Calculated properties

- TcRb₃F₈ in No. 186: r2SCAN c-axis electron effective mass 27 m₀